Computed values

[ωB97X-D3(BJ)] gaseous GeCl3(OAc), name: (acetato)trichlorogermane: smallest Cl-Ge-O angle = 84 degrees, largest Cl-Ge-O angle = 155 degrees, O-Ge-O angle = 53 degrees